m-HfO2, substitutional Lu on the Hf site (Lu_Hf), charge state +1, total spin 1, approximate point group C1 by PBEsol on HSE06 geometries (remark: a lower, rearranged state exists) → N↑ − N↓ summed over all Hf atoms -0.07 electrons, N↑ − N↓ summed over all Lu atoms 0.03 electrons, N↑ − N↓ summed over all O atoms 2.04 electrons